An O_{C} center in cubic diamond (carbon) was studied in HSE06 (remark: a charge may not be stable), where its lowest stable charge state equals -2 e.
Within HSE06, interstitial W in γ-InSe [R3m] (remark: a lower state may be missing; a charge may not be stable; a further charge may be stable; this method missed its lab check) is found to have a lowest stable charge state of -1 e.
Within HSE06, a Cu_{i} center in rhombohedral lithium niobate [R3c, #161] (remark: a lower state may be missing; the guest may have taken a host atom's site; a further charge may be stable; this method missed its lab check) is found to have a lowest stable charge state of 0.00 e.
A Re_{Mo} center in 2H-molybdenum disulfide [P6_3/mmc, #194] was studied in r2SCAN+rVV10 with HSE06 band edges (remark: a charge may not be stable), where its lowest stable charge state equals -1 e.
Within HSE06, a Rh_{Ga} center in zinc-blende gallium arsenide [F-43m, #216] (remark: a charge may not be stable) is found to have a lowest stable charge state of -2 e.
A N_{i} center in 4H-silicon carbide was studied in HSE06 (remark: a lower state may be missing; this method missed its lab check), where its lowest stable charge state equals -1 e.
A P_{i} center in YAG (YAG) was studied in HSE06 (remark: a lower state may be missing; the guest may have taken a host atom's site; this method missed its lab check), where its lowest stable charge state equals -3 e.
Within DD-RSH-CAM, a Mo_{i} center in zinc-blende aluminum antimonide (remark: a lower state may be missing; this method missed its lab check) is found to have a lowest stable charge state of 0.00 e.
A Ru_{Ba} center in tetragonal barium titanate [P4mm, #99] was studied in r2SCAN with HSE06 band edges (remark: the perfect host is probably unstable at 0 K; a charge may not be stable; a further charge may be stable), where its lowest stable charge state equals -2 e.
Within r2SCAN with HSE06 band edges, a Ni_{Al} center in 2H-aluminum nitride (remark: this method missed its lab check) is found to have a lowest stable charge state of -2 e.
Within DD-RSH-CAM, a substitutional vanadium impurity at the Y site in cubic yttrium oxide (Wyckoff position 24d, coordinated by 6 O at an average distance of 2.28 Å) (remark: a charge may not be stable; the carriers may be the host's own; a further charge may be stable; this method missed its lab check) is found to have a lowest stable charge state of -2 e.
Within HSE06, a W_{Ga} center in monoclinic ordered Ga0.125Al0.875N [Cm, #8] (alloy with an ordered atomic arrangement) (remark: a charge may not be stable) is found to have a lowest stable charge state of -2 e.
A Re_{Al} center in α-alumina was studied in DD-RSH-CAM, where its lowest stable charge state equals -2 e.
An Al_{i} center in diamond cubic silicon [Fd-3m, #227] was studied in r2SCAN with HSE06 band edges (remark: a further charge may be stable; a lower state may be missing), where its lowest stable charge state equals 0.00 e.
Within DD-RSH-CAM, interstitial F in bixbyite In2O3 [Ia-3] (remark: a lower state may be missing; a further charge may be stable; this method missed its lab check) is found to have a lowest stable charge state of -1 e.
An O_{i} center in tetragonal magnesium fluoride was studied in DD-RSH-CAM (remark: a lower state may be missing; the guest may have taken a host atom's site; this method missed its lab check), where its lowest stable charge state equals -2 e.